{"compound": "hydrogen interstitial near the heterointerface of an amorphous Al2O3 film on amorphous SiO2", "system": "within amorphous SiO2, 1.5 Å off interface 2, attached to 1 O in charge state q = +1, to 1 Al in charge state q = -1", "method": "HISS", "remark": "one site in one model; shallow levels aren't counted", "equilibrium trap charge state with EF at Ev of a-Al2O3 [e]": 1, "stable charge state at the CBM of amorphous Al2O3 [e]": -1}